DFT results

ordered In0.5Al0.5Au (P4/mmm, tetragonal) | PET-OMat-S (machine-learned potential) | energy of formation -0.2 eV per atom
InAl2P2Sb (Cm) | r2SCAN | energy of formation -0.4 eV per atom
MgCdTe2 (Pmn21) | PET-OMat-S (machine-learned potential) | energy of formation -0.7 eV per atom
GeSe8SiSn2 (P-1, triclinic) | HSE06+D3(BJ) | energy of formation -0.4 eV per atom